Formula & Space group & Theory & States at the Fermi level per eV per atom of its element (Ba 5d) & States at the Fermi level per eV per atom of its element (Pd 4d) & States at the Fermi level per eV per atom of its element (Sn 5s) & States at the Fermi level per eV per atom of its element (Sn 5p) \\
\hline
BaPdSn2 & Cmcm, No. 63 & r2SCAN & 0.48 & 0.29 & 0.061 & 0.52 \\